Computed values

Task: estimate the r2SCAN-D4/SMD//B3LYP-D4 result for the aqueous cleavage of the In-O bond of In(OH)2(H2O)-OSi(OH)3 (a cluster model of a silicate of In) by HF (3 further explicit waters, etchant at 1 mol/L, a path on which the metal first binds the new group) (remark: this method missed its lab check; the metal has fewer neighbors than in many solids, so may react far more easily than its film; the metal may hold too few waters; ωB97M-V's barriers on metals are below measured ones; forms with a further bridge, which can be much lower, were left out).
Answer: Gibbs energy barrier at 25 °C (largest rise from the reactants or any minimum reached first) 32.3 kJ/mol and log10 of the Eyring rate per bond in s⁻¹ (25 °C, 1 mol/L of etchant) 7.1

Task: estimate the ωB97M-V/C-PCM//B3LYP-D4 result for the attack of aqueous HCl on SiH(SiH3)2–H (molecular model of Si) with Si–H bond rupture (reactants plus 3 explicit H2O, preformed etchant complex conc. 1 M, direct non-adduct route) (remark: this method missed its lab check).
Answer: Gibbs energy barrier at 25 °C (largest rise from the reactants or any minimum reached first) 107.8 kJ/mol and log10 of the Eyring rate per bond in s⁻¹ (25 °C, 1 mol/L of preassociated etchant) -6.1

Task: estimate the ωB97M-V/C-PCM//B3LYP-D4 result for Si-O bond breaking by HF2⁻(aq) in SiO2 modeled as a SiF3-OSi(OH)3 cluster (3 additional explicit water molecules, 1 M etchant, associative mechanism) (remark: this method missed its lab check).
Answer: Gibbs energy barrier at 25 °C (largest rise from the reactants or any minimum reached first) 24.0 kJ/mol and log10 of the Eyring rate per bond in s⁻¹ (25 °C, 1 mol/L of etchant) 8.6

Task: estimate the PBE0-D3(BJ)/SMD//B3LYP-D4 result for the aqueous cleavage of the Si-O bond of Si(OSiH3)F2-OSiH3 (a cluster model of SiO2) by HCl (3 further explicit waters, etchant at 1 mol/L, its parts already together, an alternative to the lowest path found, direct path with no adduct) (remark: this method missed its lab check).
Answer: Gibbs energy barrier at 25 °C (largest rise from the reactants or any minimum reached first) 100.7 kJ/mol

Task: estimate the r2SCAN-D4/SMD//B3LYP-D4 result for Si-F hydrolysis of Si(OSiH3)3-F (fluorinated SiO2 cluster model, aqueous, NH3-assisted) (3 additional explicit water molecules, 1 M etchant, associative pathway, not the lowest path found) (remark: this method missed its lab check).
Answer: Gibbs energy barrier at 25 °C (largest rise from the reactants or any minimum reached first) 52.6 kJ/mol

Task: estimate the PBE0-D3(BJ)/SMD//B3LYP-D4 result for the aqueous cleavage of the Zn-O bond of Zn(OH)(H2O)2-OSn(OH)3 (a cluster model of an oxide of In, Ga, Zn or Sn, such as IGZO or ITO) by H2O2 (keeping its O-O bond) (3 added explicit waters, c(etchant) = 1 mol/L, via initial addition of the new group to the metal) (remark: this method missed its lab check; the metal has fewer neighbors than in many solids, so may react far more easily than its film; the metal may hold too few waters; ωB97M-V's barriers on metals are below measured ones; forms with a further bridge, which can be much lower, were left out).
Answer: Gibbs energy barrier at 25 °C (largest rise from the reactants or any minimum reached first) 31.6 kJ/mol and log10 of the Eyring rate per bond in s⁻¹ (25 °C, 1 mol/L of etchant) 7.3

Q: What does r2SCAN-D4/SMD//B3LYP-D4 give for aqueous-phase Ga–O bond scission in the Ga2O3 cluster model Ga(OH)2(H2O)-OGa(OH)2(H2O) by CH3COOH (3 added explicit waters, c(etchant) = 1 mol/L, via initial addition of the new group to the metal) (remark: this method missed its lab check; the metal has fewer neighbors than in many solids, so may react far more easily than its film; the metal may hold too few waters; ωB97M-V's barriers on metals are below measured ones; forms with a further bridge, which can be much lower, were left out)?
A: The Gibbs energy barrier at 25 °C (largest rise from the reactants or any minimum reached first) is 42.7 kJ/mol and the log10 of the Eyring rate per bond in s⁻¹ (25 °C, 1 mol/L of etchant) is 5.3.

Task: estimate the DLPNO-CCSD(T)/CBS//B3LYP-D4 plus ωB97M-V/SMD solvation result for the aqueous oxidation of the Si-Si bond of SiH(OH)-SiH2 in the ring SiH(OH)(SiH2)3 (a cluster model of amorphous silicon) by HO2⁻ (3 further explicit waters, etchant at 1 mol/L, multistep oxidation) (remark: this method missed its lab check).
Answer: Gibbs energy barrier at 25 °C (largest rise from the reactants or any minimum reached first) 27.2 kJ/mol and log10 of the Eyring rate per bond in s⁻¹ (25 °C, 1 mol/L of etchant) 8.0

Q: What does PBE0-D3(BJ)/SMD//B3LYP-D4 give for the aqueous cleavage of the Sn-O bond of Sn(CH3)(OH)2-OSn(OH)2CH3 (a cluster model of a tin-oxo resist) by HF2⁻ (3 further explicit waters, etchant at 1 mol/L, a path on which the metal first binds the new group) (remark: this method missed its lab check; the metal has fewer neighbors than in many solids, so may react far more easily than its film; the metal may hold too few waters; ωB97M-V's barriers on metals are below measured ones; forms with a further bridge, which can be much lower, were left out)?
A: The Gibbs energy barrier at 25 °C (largest rise from the reactants or any minimum reached first) is 28.0 kJ/mol and the log10 of the Eyring rate per bond in s⁻¹ (25 °C, 1 mol/L of etchant) is 7.9.

Task: estimate the PBE0-D3(BJ)/SMD//B3LYP-D4 result for the cleavage of the Si–N bond of the silicon nitride cluster model Si(NHSiH3)(OH)2-NHSiH3 by HF in aqueous solution (3 additional explicit water molecules, 1 M etchant, associative mechanism) (remark: this method missed its lab check; another path, with a much lower barrier, may be taken instead; ωB97M-V's Si-N barriers are far below those from measured etch rates).
Answer: Gibbs energy barrier at 25 °C (largest rise from the reactants or any minimum reached first) 55.5 kJ/mol and log10 of the Eyring rate per bond in s⁻¹ (25 °C, 1 mol/L of etchant) 3.1

Q: What does LC-ωPBE-D3(BJ)/SMD//B3LYP-D4 give for the aqueous cleavage of the Si-Si bond of Si(SiH3)2(OH)-SiH3 (a cluster model of silicon) by water (no further explicit waters, etchant at 1 mol/L, direct path with no adduct) (remark: this method missed its lab check)?
A: The Gibbs energy barrier at 25 °C (largest rise from the reactants or any minimum reached first) is 162.3 kJ/mol and the log10 of the Eyring rate per bond in s⁻¹ (25 °C, in pure water) is -15.6.

Task: estimate the LC-ωPBE-D3(BJ)/SMD//B3LYP-D4 result for the aqueous cleavage of the B-O bond of B(OH)2-OSi(OH)3 (a cluster model of borosilicate glass) by H3PO4 (3 further explicit waters, etchant at 1 mol/L, an alternative to the lowest path found, associative path) (remark: this method missed its lab check).
Answer: Gibbs energy barrier at 25 °C (largest rise from the reactants or any minimum reached first) 54.4 kJ/mol